Simulation summary

Formula, Symmetry, System, Theory, Mn²⁺ emission energy (r2SCAN+U) [eV]
KCdPO4, P63, -, "r2SCAN+U, scaled to measurement", 2.26
Cd(IO3)2, Aea2, -, "r2SCAN+U, scaled to measurement", 1.99
BaZnF4, Cmc21, -, "r2SCAN+U, scaled to measurement", 1.87
Mg3NF3, Pm-3m, -, "r2SCAN+U, scaled to measurement", 1.88
Ca2MgTeO6, P21/c, -, "r2SCAN+U, scaled to measurement", 1.90
Li2CaMgF6, Iba2, -, "r2SCAN+U, scaled to measurement", 2.26
scheelite-type SrZnF4, -, -, "r2SCAN+U, scaled to measurement", 2.12
Cs2CdP2O7, Pnma, ion: Mn2+, "r2SCAN+U, scaled to measurement", 2.00
CdCl2, R-3m, -, "r2SCAN+U, scaled to measurement", 1.88
Ca3WO6, P21/c, -, "r2SCAN+U, scaled to measurement", 1.77
phenakite-type LiZnVO4, -, -, "r2SCAN+U, scaled to measurement", 2.25
Mg3I5Cl, P31m, ion: Mn2+, "r2SCAN+U, scaled to measurement", 1.89
CsCaZrF7, Cmcm, ion: Mn2+, "r2SCAN+U, scaled to measurement", 2.29
melilite-type Sr2ZnGe2O7, -, -, "r2SCAN+U, scaled to measurement", 2.42
BaZnSiO4, P63, -, "r2SCAN+U, scaled to measurement", 2.34
Pb3ZnP5O9N5, P1, -, "r2SCAN+U, scaled to measurement", 2.01
K2MgO2, Ibam, -, "r2SCAN+U, scaled to measurement", 2.04
smithsonite (ZnCO3), -, -, "r2SCAN+U, scaled to measurement", 1.87
β-NaFeO2-type MgSiN2, -, -, "r2SCAN+U, scaled to measurement", 2.20
KCaPO4, P3m1, -, "r2SCAN+U, scaled to measurement", 2.13
Sr2CaTeO6, P21/c, -, "r2SCAN+U, scaled to measurement", 2.24
CaHPO4, Cc, -, "r2SCAN+U, scaled to measurement", 2.44
CdAl2Se2S2, C2, ion: Mn2+, "r2SCAN+U, scaled to measurement", 2.15
CsMgCl3, P63/mmc, -, "r2SCAN+U, scaled to measurement", 1.83
Ba2ZnF6, I4/mmm, -, "r2SCAN+U, scaled to measurement", 1.92
MgBH2F2(BF4), P1, -, "r2SCAN+U, scaled to measurement", 2.13
eringaite (Ca3Sc2Si3O12), -, -, "r2SCAN+U, scaled to measurement", 2.17
Ba2ZnCl6, Pc, -, "r2SCAN+U, scaled to measurement", 1.85
BiCd2O2(PO4), Pnma, -, "r2SCAN+U, scaled to measurement", 1.59
Ba2ZnGe2OS6, P-421m, -, "r2SCAN+U, scaled to measurement", 1.97